First-principles data

1. spinel cadmium chromium selenide in Fd-3m, No. 227: HSE06+D3 (remark: D3 may have made this false) energy of formation -0.94 eV per atom